r2SCAN predicts that orthorhombic Ca1 Ni1 Si2(010) [Cmcm, orthorhombic] (terminated by a half-occupied layer of Ca, with Ni beneath and, on the other side, terminated by a half-occupied layer of Ca, with Si beneath) has a surface energy averaged over both terminations of 1.47 J m⁻² and an isotropic part of the mean tensile surface stress of 0.5 N/m.
r2SCAN predicts that the (101) surface of Li2CuW2O8 [P-1] (ending in O over Li, from the bulk band edges) has an EA of 5.6 eV.
r2SCAN gives triclinic Ba1 O13 Ti6(100) [P-1, triclinic] (O-terminated, with O and TiO beneath) an out-of-plane displacement of outer oxygen atoms (positive away from the slab centre) of -0.01 angstrom.
r2SCAN+rVV10 predicts that red HgI2(114) (I-terminated, with Hg beneath, from the bulk band edges) has an EA of 5.0 eV.